CdI2-type HfS₂, tungsten at an interstitial site | HSE06 | shortest W–S bond length, q = +4: 2.44 Å | shortest W–S bond length, q = +3: 2.48 Å | shortest W–S bond length, q = +2: 2.49 Å | shortest W–S bond length, q = +1: 2.49 Å
3R-MoS₂, tungsten at an interstitial site | HSE06 | shortest W–S bond length, q = +2: 2.33 Å | shortest W–S bond length, q = +1: 2.33 Å | shortest W–S bond length, q = 0: 2.31 Å